Simulation summary

* AgAu$_{8}$, thin film exposing the (110) face, about 12 Å thick ({100} on the underlying cubic axes), with Pt for the outermost Au: DFT-PBEsol work function φ 5.89 eV
* Ti2Fe in I4/mmm, (110) surface, 10.4 Å film: DFT-HSE06 work function φ 4.18 eV